Calculated properties

With rev-vdW-DF2, we obtain for the cyclic adsorbate cyclo[CCHCHCHCHCH] on a Rh(111) slab a smallest bond length between C of the adsorbate and Rh of the surface of 1.98 Å and a longest C-C bond length in the adsorbate of 1.46 Å.